Calculated properties

crystal	case	theory	remark	result
Si-Si bond oxidation by H2O2 in water (silicon cluster model Si(SiH3)(OH)F-SiH3)	3 additional explicit water molecules, 1 M etchant, stepwise oxidation	LC-ωPBE-D3(BJ)/SMD//B3LYP-D4	this method missed its lab check; in ωB97M-V/SMD it lies below a neighboring minimum, so is no barrier from that side	Gibbs energy of activation for TS1 measured from the separated reactants (Si-O formation and H transfer, 25 °C) 39.2 kJ/mol
the aqueous cleavage of the Si-H bond of Si(OH)-H on an edge of a ten-atom cage cut from silicon and capped with H, as on a (100) face (a cluster model of silicon) by F⁻	3 further explicit waters, etchant at 1 mol/L, associative path	r2SCAN-D4/SMD//B3LYP-D4	this method missed its lab check; no saddle was found, so a constrained structure stands in for it	first transition-state free energy referenced to the reactants at infinite separation (silicon–fluorine bond formation, 25 °C) 49.1 kJ/mol
cleavage of the Si–O bond by aqueous F⁻ in the Si(OSiH3)F2-OSiH3 cluster model of SiO2	extra explicit waters: 3, etchant: 1 M, mechanism: associative	r2SCAN-D4/SMD//B3LYP-D4	this method missed its lab check; in ωB97M-V/SMD it lies below a neighboring minimum, so is no barrier from that side	first transition-state free energy referenced to the reactants at infinite separation (silicon–fluorine bond formation, 25 °C) 14.5 kJ/mol
Si–C bond-breaking reaction of SiF3-CH2SiH3 (a cluster modeling SiC or SiCO) with OH⁻ in water	extra explicit waters: 3, etchant: 1 M, mechanism: associative	LC-ωPBE-D3(BJ)/SMD//B3LYP-D4	this method missed its lab check; no saddle was found, so a constrained structure stands in for it	Gibbs energy of activation for TS1 measured from the separated reactants (Si-O formation and H transfer, 25 °C) 38.8 kJ/mol
wet-etch step in which HF in water breaks the Ge-O bond of the GeO2 cluster model GeF3-OGe(OH)3	extra explicit waters: 3, etchant: 1 M, mechanism: associative	LC-ωPBE-D3(BJ)/SMD//B3LYP-D4	this method missed its lab check; no saddle was found, so a constrained structure stands in for it; in ωB97M-V/SMD it lies below a neighboring minimum, so is no barrier from that side	Gibbs energy of activation for TS1 measured from the separated reactants (Ge-F formation and H transfer, 25 °C) 19.2 kJ/mol
Si-Si bond oxidation by H2O2 in water (silicon cluster model SiH2(OH)-SiH2OH)	3 additional explicit water molecules, 1 M etchant, stepwise oxidation	DLPNO-CCSD(T)/CBS//B3LYP-D4 plus ωB97M-V/SMD solvation	this method missed its lab check; in ωB97M-V/SMD it lies below a neighboring minimum, so is no barrier from that side	relative Gibbs free energy of TS1 (Si-O bond forming and 3 H transfers, 25 °C, separated reactants set to zero) 96.8 kJ/mol; ΔG(TS2, 2 H transfers) vs. separated reactants at 25 °C 96.9 kJ/mol
the aqueous cleavage of the Ge-Ge bond of GeHF2-GeH3 (a cluster model of germanium) by F⁻	3 further explicit waters, etchant at 1 mol/L, associative path	r2SCAN-D4/SMD//B3LYP-D4	this method missed its lab check; no saddle was found, so a constrained structure stands in for it; in ωB97M-V/SMD it lies below a neighboring minimum, so is no barrier from that side	first transition-state free energy referenced to the reactants at infinite separation (germanium–fluorine bond formation, 25 °C) 31.4 kJ/mol
oxidation of the Ge–Si bond in the SiGe cluster model GeF3-SiH3 by H2O2 in aqueous solution	3 additional explicit water molecules, 1 M etchant, stepwise oxidation	ωB97M-V/C-PCM//B3LYP-D4	this method missed its lab check; no saddle was found, so a constrained structure stands in for it	Gibbs energy of the first transition state relative to the separated reactants (Si-O forms, Ge-Si breaks and 2 H transfers, 25 °C) 25.1 kJ/mol
silicon nitride wet-etch step in which water, aided by H2SO4, cleaves the Si-N bond of the model cluster Si(NH2)2F-NHSiH3 in aqueous solution	associative mechanism, 3 additional explicit waters, preformed etchant complex at 1 mol/L	ωB97M-V/SMD//B3LYP-D4	this method missed its lab check; in ωB97M-V/SMD it lies below a neighboring minimum, so is no barrier from that side	first transition-state free energy referenced to the reactants at infinite separation (silicon–oxygen bond formation, 25 °C) 3.1 kJ/mol; ΔG(TS4) vs. separated reactants (H transfer, 25 °C) -70.1 kJ/mol; Gibbs energy of the eighth transition state relative to the separated reactants (H transfer, 25 °C) -102.2 kJ/mol
wet-etch step in which H2SO4 in water breaks the Si-O bond of the SiO2 cluster model Si(OH)3-OSiH3	associative mechanism, 3 additional explicit waters, preformed etchant complex at 1 mol/L	LC-ωPBE-D3(BJ)/SMD//B3LYP-D4	this method missed its lab check; in ωB97M-V/SMD it lies below a neighboring minimum, so is no barrier from that side	relative Gibbs free energy of TS1 (Si-O bond forming and 2 H transfers, 25 °C, separated reactants set to zero) 59.8 kJ/mol
the aqueous oxidation of the Si-H bond of SiH2(GeH3)-H (a cluster model of SiGe) by peracetic acid	3 further explicit waters, etchant at 1 mol/L, multistep oxidation	r2SCAN-D4/SMD//B3LYP-D4	this method missed its lab check; in ωB97M-V/SMD it lies below a neighboring minimum, so is no barrier from that side	relative Gibbs free energy of TS1 (Si-O bond forming and 2 H transfers, 25 °C, separated reactants set to zero) 70.5 kJ/mol
aqueous cleavage of the Si-O bond of Si(OH)-O at a corner of the cube Si8O12, whose other corners bear H (a cluster model of SiO2) by HF	extra explicit waters: 3, etchant: 1 M, mechanism: associative	LC-ωPBE-D3(BJ)/SMD//B3LYP-D4	this method missed its lab check; in ωB97M-V/SMD it lies below a neighboring minimum, so is no barrier from that side	first transition-state free energy referenced to the reactants at infinite separation (silicon–fluorine bond formation, 25 °C) 26.5 kJ/mol
the aqueous cleavage of the Ge-O bond of Ge(OH)F2-OGe(OH)3 (a cluster model of GeO2) by HF with H3O⁺	3 further explicit waters, etchant at 1 mol/L, its parts already together, associative path	LC-ωPBE-D3(BJ)/SMD//B3LYP-D4	this method missed its lab check; in ωB97M-V/SMD it lies below a neighboring minimum, so is no barrier from that side	Gibbs energy of activation for TS1 measured from the separated reactants (Ge-F formation and H transfer, 25 °C) 30.3 kJ/mol; ΔG(TS3, H transfer) vs. separated reactants at 25 °C -14.9 kJ/mol
HF attack on SiH3–OSiH3 (molecular model of hydridosilsesquioxane) in water with cleavage of the Si–O bond	extra explicit waters: 3, etchant: 1 M, mechanism: associative	r2SCAN-D4/SMD//B3LYP-D4	this method missed its lab check; in ωB97M-V/SMD it lies below a neighboring minimum, so is no barrier from that side	relative Gibbs free energy of TS1 (Si-F bond forming and 2 H transfers, 25 °C, separated reactants set to zero) 41.8 kJ/mol; ΔG(TS2, 2 H transfers) vs. separated reactants at 25 °C 39.0 kJ/mol
aqueous cleavage of the Sb-O bond of Sb(OH)2-OSb(OH)2 (a cluster model of the native oxide of a III-V compound of Sb) by HF	extra explicit waters: 3, etchant: 1 M, mechanism: associative	ωB97M-V/SMD//B3LYP-D4	this method missed its lab check; in ωB97M-V/SMD it lies below a neighboring minimum, so is no barrier from that side	relative Gibbs free energy of TS1 (Sb-F bond forming and 2 H transfers, 25 °C, separated reactants set to zero) 28.2 kJ/mol
HF attack on the germanium model cluster GeH(GeH3)F-GeH3 with Ge–Ge bond rupture in aqueous solution	extra explicit waters: 3, etchant: 1 M, mechanism: associative	ωB97M-V/C-PCM//B3LYP-D4	this method missed its lab check; in ωB97M-V/SMD it lies below a neighboring minimum, so is no barrier from that side	relative Gibbs free energy of TS1 (Ge-F bond forming and 2 H transfers, 25 °C, separated reactants set to zero) 52.2 kJ/mol; G_rel of the second TS (Ge–Ge bond rupture, 25 °C, zero at the isolated reactants) 162.0 kJ/mol; free energy of the third transition state (2 hydrogen transfers) relative to the isolated reactants at 25 °C 162.9 kJ/mol
SiH(GeH3)F-H + H2O2 reaction (aqueous Si-H oxidation, cluster model of SiGe)	3 additional explicit water molecules, 1 M etchant, stepwise oxidation	DLPNO-CCSD(T)/CBS//B3LYP-D4 plus ωB97M-V/SMD solvation	this method missed its lab check; in ωB97M-V/SMD it lies below a neighboring minimum, so is no barrier from that side	Gibbs energy of activation for TS1 measured from the separated reactants (Si-O formation and H transfer, 25 °C) 46.5 kJ/mol
the aqueous cleavage of the Si-Ge bond of SiH2(GeH3)-GeH3 (a cluster model of SiGe) by HCl	3 further explicit waters, etchant at 1 mol/L, its parts already together, direct path with no adduct	ωB97M-V/C-PCM//B3LYP-D4	this method missed its lab check; no saddle was found, so a constrained structure stands in for it	free energy of TS1 (forming Si-Cl, breaking Si-Ge) relative to isolated reactants at 25 °C 117.9 kJ/mol
aqueous oxidation of the Si-Si bond of SiH(OSiH3)(SiH3)-SiH3 (a cluster model of silicon's native oxide) by H2O2	3 additional explicit water molecules, 1 M etchant, stepwise oxidation	PBE0-D3(BJ)/SMD//B3LYP-D4	this method missed its lab check; in ωB97M-V/SMD it lies below a neighboring minimum, so is no barrier from that side	relative Gibbs free energy of TS1 (Si-O bond forming and 2 H transfers, 25 °C, separated reactants set to zero) 69.6 kJ/mol
the aqueous cleavage of the Si-O bond of SiF3-OSiF3 (a cluster model of SiO2) by acid hydrolysis with H3O⁺	3 further explicit waters, etchant at 1 mol/L, associative path	ωB97M-V/C-PCM//B3LYP-D4	this method missed its lab check; the vibrations don't confirm a saddle; probably too high, as the hydronium must stay beside the bond	Gibbs energy of activation for TS1 measured from the separated reactants (Si-O formation and H transfer, 25 °C) 69.0 kJ/mol
the aqueous cleavage of the Si-N bond of SiF3-NHSiH3 (a cluster model of silicon nitride) by HF with H3O⁺	3 further explicit waters, etchant at 1 mol/L, its parts already together, associative path	DLPNO-CCSD(T)/CBS//B3LYP-D4 plus ωB97M-V/SMD solvation	this method missed its lab check; the vibrations don't confirm a saddle	Gibbs energy of activation for TS1 measured from the separated reactants (Si-F formation and H transfer, 25 °C) 39.2 kJ/mol
OH⁻ attack on a Ga(OH)2(H2O)-PH2 cluster representing GaP with Ga–P bond rupture in aqueous medium	1 M etchant, +4 explicit H2O, hydrolytic cleavage	ωB97M-V/C-PCM//B3LYP-D4	this method missed its lab check; the vibrations don't confirm a saddle; includes the metal's uptake of water; the metal may hold too few waters	free energy of TS1 (forming Ga-O, breaking Ga-P) relative to isolated reactants at 25 °C 21.9 kJ/mol
hydrolysis of the Si–H bond of the silicon cluster model Si(SiH3)2(OH)-H in water	in neat water with 3 additional explicit waters, associative route	r2SCAN-D4/SMD//B3LYP-D4	this method missed its lab check; in ωB97M-V/SMD it lies below a neighboring minimum, so is no barrier from that side	relative Gibbs free energy of TS1 (Si-O bond forming and 2 H transfers, 25 °C, separated reactants set to zero) 74.4 kJ/mol
oxidative attack of peracetic acid on the Si–Ge bond of SiH(GeH3)(OH)–GeH3 (a cluster mimicking SiGe) in aqueous medium	3 additional explicit water molecules, 1 M etchant, stepwise oxidation	ωB97M-V/C-PCM//B3LYP-D4	this method missed its lab check; in ωB97M-V/SMD it lies below a neighboring minimum, so is no barrier from that side	relative Gibbs free energy of TS1 (Si-O bond forming and 2 H transfers, 25 °C, separated reactants set to zero) 80.7 kJ/mol; ΔG(TS2, 2 H transfers) vs. separated reactants at 25 °C 73.3 kJ/mol
aqueous SiH3-Cl + H2O reaction (Si–Cl cleavage assisted by HF)	extra explicit waters: 3, etchant: 1 M, mechanism: associative	r2SCAN-D4/SMD//B3LYP-D4	this method missed its lab check; no saddle was found, so a constrained structure stands in for it	first transition-state free energy referenced to the reactants at infinite separation (silicon–oxygen bond formation, 25 °C) 27.3 kJ/mol
Ge–Ge bond-breaking reaction between water and Ge(GeH3)(OH)2-GeH3 (a cluster representing germanium) under aqueous conditions with NH3 as the assisting species	extra explicit waters: 3, etchant: 1 M, mechanism: associative	ωB97M-V/SMD//B3LYP-D4	this method missed its lab check; in ωB97M-V/SMD it lies below a neighboring minimum, so is no barrier from that side	Gibbs energy of activation for TS1 measured from the separated reactants (Ge-O formation and H transfer, 25 °C) 54.9 kJ/mol
Si–Si bond-breaking reaction in H2O solution between the F⁻ anion and an edge Si(OH)F-Si unit of the H-saturated Si10 cage representing a silicon (100) facet	extra explicit waters: 3, etchant: 1 M, mechanism: associative	LC-ωPBE-D3(BJ)/SMD//B3LYP-D4	this method missed its lab check; in ωB97M-V/SMD it lies below a neighboring minimum, so is no barrier from that side	first transition-state free energy referenced to the reactants at infinite separation (silicon–fluorine bond formation, 25 °C) 21.5 kJ/mol
aqueous-phase scission of the Si-C linkage by F⁻ in the SiF3-CH3 cluster representing a low-κ organosilicate dielectric	extra explicit waters: 2, etchant: 1 M, mechanism: associative	ωB97M-V/C-PCM//B3LYP-D4	this method missed its lab check; no saddle was found, so a constrained structure stands in for it; in ωB97M-V/SMD it lies below a neighboring minimum, so is no barrier from that side	first transition-state free energy referenced to the reactants at infinite separation (silicon–fluorine bond formation, 25 °C) 35.9 kJ/mol
Si-Si bond cleavage in SiH2F-SiH3 (a cluster model of silicon) by HF2⁻ in aqueous solution	extra explicit waters: 3, etchant: 1 M, mechanism: associative	PBE0-D3(BJ)/SMD//B3LYP-D4	this method missed its lab check; no saddle was found, so a constrained structure stands in for it	first transition-state free energy referenced to the reactants at infinite separation (silicon–fluorine bond formation, 25 °C) 31.7 kJ/mol
the aqueous oxidation of the Ge-Si bond of Ge(OSiH3)(SiH3)2-SiH3 (a cluster model of SiGe under its native oxide) by H2O2	3 further explicit waters, etchant at 1 mol/L, multistep oxidation	r2SCAN-D4/SMD//B3LYP-D4	this method missed its lab check; in ωB97M-V/SMD it lies below a neighboring minimum, so is no barrier from that side	Gibbs energy of activation for TS1 measured from the separated reactants (Si-O formation and H transfer, 25 °C) 55.7 kJ/mol
aqueous cleavage of the Si-H bond of Si(OSiH3)(SiH3)2-H (a cluster model of silicon's native oxide) by F⁻	extra explicit waters: 3, etchant: 1 M, mechanism: associative	PBE0-D3(BJ)/SMD//B3LYP-D4	this method missed its lab check; no saddle was found, so a constrained structure stands in for it	first transition-state free energy referenced to the reactants at infinite separation (silicon–fluorine bond formation, 25 °C) 49.4 kJ/mol
rupture of the silicon-silicon bond in SiH(OSiH3)(SiH3)-SiH3 (a molecular model of native oxide on Si) on attack by the OH⁻ ion in water	extra explicit waters: 3, etchant: 1 M, mechanism: associative	LC-ωPBE-D3(BJ)/SMD//B3LYP-D4	this method missed its lab check; in ωB97M-V/SMD it lies below a neighboring minimum, so is no barrier from that side	Gibbs energy of activation for TS1 measured from the separated reactants (Si-O formation and H transfer, 25 °C) 38.1 kJ/mol